Calculated properties

compound	symmetry	case	theory	remark	result	lab value
Cu2Sb-type manganese aluminum germanide	-	under uniaxial strain of +1% in the [001] direction	vdW-DF-cx	-	magnetic moment per atom 0.70 μB/atom	unstrained MnAlGe (Cu2Sb type, P4/nmm): saturation moment per atom 0.567 μB (spontaneous moment)
zirconium orthogermanate	Cmmm	biaxially strained by -2.25% in the (010) plane, cell otherwise fixed	TPSS	-	calculated energy band gap 1.71 eV	-
AlGa3N3As	P3m1	strained +2.4% in shear between [1-100] and [11-20]	PBEsol	-	calculated energy band gap 0.00 eV	-
SnGaAgSc	Pmmm	-	r2SCAN	-	lowest optical-branch frequency at the BZ center (negative for an imaginary mode) 64.28 cm⁻¹; λe-ph 0.396; mean free path of electrons at 300 K 9.991 nm	-
ZrLuBa2O6	C2/m	-	MS-B86bl	-	DOS within ~0.2 eV of EF 1.021 states/eV per atom	-
ordered Mg0.75Hg0.25S	P-43m	biaxially strained by +1% in the (110) plane	DD-r2SCANH+SOC	-	calculated energy band gap 3.58 eV	-
IrPt5Ge2Si	Amm2	-	LDA	-	heat of formation -0.39 eV atom⁻¹	-
CuNiRuNb	Pmmm	-	MACE-MPA-0 (machine-learned potential)	-	bulk modulus K 233 GPa	-
Al3N2As	P63mc	lattice parameters set to Ga3N2As values	r2SCAN	-	⟨dNN⟩ 2.012 Å; average distance from the Al site to the atoms in its nearest-neighbour shell 2.017 Å	-
Li4HF3	Pm-3m	-	AM05	-	atomic volume 8.2 Å3/atom	-
AlPdF6	C2/m	-	r2SCAN	doubtful: it includes the strain energy of another functional's geometry	heat of formation -2.49 eV atom⁻¹	-
GaCuAg2F6	C2/m	-	PBEsol	-	Debye temperature derived from elastic moduli 248.5 K	-
TiMgNa2Te4	P2/m	-	SCAN+rVV10	-	DOS within ~0.2 eV of EF 0.164 states/eV per atom	-
Ga5InP4As2	P1	-	r2SCAN	-	lowest optical-branch frequency at the BZ center (negative for an imaginary mode) 68.98 cm⁻¹	-
Bi2Fe2O7	C2/m	-	PBEsol	-	magnetic moment per atom 0.55 μB/atom	-
WZr3	Pm-3n	-	BLYP	-	DOS within ~0.2 eV of EF 1.708 states/eV per atom	-